Calculated properties

Crystal & System & Theory & Remark & Result \\
\hline
substitutional B on Si sites at the WSi$_{2}$(110)/TiN(111) interface (tetragonal WSi$_{2}$, N-terminated TiN) & Γ = 1/0.71 atoms/nm², 4:9 interface supercell, twisted by 0.2°, TiN lattice strained 1.2% and 0.4% & PBEsol & not checked against measurements; an idealized interface, with no sites tried inside the TiN & energy change on moving the solute from a substitutional site in bulk WSi$_{2}$ to the most stable segregation site -1.32 eV \\
tetragonal P4mm PbZr$_{0.5}$Ti$_{0.5}$O$_{3}$(001) ferroelectric capacitor with Al(001) electrodes under short-circuit boundary conditions & 17 cation planes thick, ending in PbO, ordered alloy, fcc Al strained to fit the film, abrupt single-domain model, planes counted from the interface that the polarization points away from & r²SCAN+rVV10 & not checked against measurements; an electrode reconstructed & out-of-plane polar off-centering of cations relative to anions in cation plane 7 0.45 angstrom; out-of-plane polar off-centering of cations relative to anions in cation plane 8 0.34 angstrom; out-of-plane polar off-centering of cations relative to anions in cation plane 9 0.45 angstrom; out-of-plane polar off-centering of cations relative to anions in cation plane 10 0.34 angstrom; out-of-plane polar off-centering of cations relative to anions in cation plane 11 0.45 angstrom; out-of-plane polar off-centering of cations relative to anions in cation plane 12 0.34 angstrom \\
additional C atom in a-Ta$_{2}$N & mean across supercells & r2SCAN & not checked against measurements; an unconverged hop may be higher; a learned potential made the glass & zero-point correction to the activation energy of diffusion -0.02 eV \\
gas-phase silylation Ir(MeCp)(cod) + SiH4 → Ir(SiH3)(cod) + MeCpH & MeCpH: 1-methylcyclopentadiene, cod: 1,5-cyclooctadiene & r²SCAN-D4//ωB97X-D3(BJ) & not checked against measurements & molar reaction enthalpy Δ$_{r}$H at T = 298 K 185.6 kJ mol⁻¹ \\